LAK on r2SCAN geometries predicts that an O atom (bonded to 2 Ga and 1 Zn; 3.54 Å from the defect) at interstitial H (charge -1; as a hydroxyl; nearest metals Ga at 2.3 Å, Ga at 2.4 Å, Ga at 2.6 Å, Zn at 2.7 Å and Ga at 3.1 Å) in amorphous Ga-Zn-O with Ga:Zn = 5:1 (remark: such values missed their lab check; a learned potential made the glass; metals trap two of the electrons) has a ¹⁷O quadrupolar coupling constant C_Q of 4.28 MHz.
r²SCAN gives an O atom (bonded to 4 Zn at 1.94 to 2.05 Å) in amorphous In-Ga-Zn-O (In:Ga:Zn = 1:3:6) (non-defective cell, melt-quench realization 7) (remark: such values missed their lab check; a learned potential made the glass) a ¹⁷O quadrupolar coupling constant C_Q of -1.79 MHz and a η_Q of 0.07.